GGA-PBEsol predicts that an isolated sheet of tin diselenide has an ionization energy of 5.98 eV.

PBE+D3+SOC predicts that CuPt-ordered Ga2PAs (uniaxially strained by +2% along [11-20]) has a theoretical minimum vertical band gap of 0.569 eV. As measured, GaP0.5As0.5 (alloy, F-43m) has a smallest direct gap of 2.04 eV (polycrystal, 1e+17 carriers per cm³, 300 K, electroreflectance).

GGA-PBE predicts that AgIn4AuSn4 (C2) ((010) in-plane biaxial strain of +2.4%) (remark: doubtful) has a D(E) averaged from about 0.2 eV below to about 0.2 eV above EF of 0.536 states/eV per atom.

GW (G0W0@PBE) predicts that tetragonal germanium dioxide (-3% biaxial strain parallel to (001), zero out-of-plane strain) has a theoretical VBM–CBM gap of 3.99 eV. Measurements on unstrained GeO2 (rutile, P42/mnm) find a band gap of 4.6 eV.